With DFT-HSE06, we obtain for ilmenite-type MgSnO3 a calculated E_gap of 4.48 eV. Experimentally, MgSnO3 (phase not stated) has an optical gap of 3.38 eV (film, direct allowed, spray-deposited from 1:1 Mg:Sn solution, annealed at 500 C, Tauc plot).